Calculated properties

| formula | symmetry | case | method | formation energy ΔEf with the Fermi level at the center of the bandgap [eV] |
|---|---|---|---|---|
| CaIr2P2 | P3221 | Ge substituting for P, in the growth limit that most favours this defect | r2SCAN with HSE06 band edges | 0.22 |